Calculated properties

| Crystal | Space group | System | Method | Result |
|---|---|---|---|---|
| monoclinic La5NO2S4 | C2/m | - | DFT (PBEsol) | E_f -2.58 eV/atom |
| BaAuP | P-3m1 | neutral Ba vacancy, 54-atom cell | HSE06 hybrid DFT | density of states N(E) averaged over approximately E_F ± 0.4 eV 0.115 states/eV per atom |